Computed values

In₅Al₃P₃As₅ (Pm, #6), neutral V_As center (site 4 of 5), 32 atoms/cell by AK13 -> net magnetic moment of the simulation cell (spin only) 0.999 Bohr magnetons, maximum site-projected spin moment 0.130 Bohr magnetons
Mg2NiBr6 (C2/m), S substituting for Br (next to 2 Mg and 1 Ni), 1 in 18 by r2SCAN -> net magnetic moment of the simulation cell (spin only) 5 Bohr magnetons, maximum site-projected spin moment 1.548 Bohr magnetons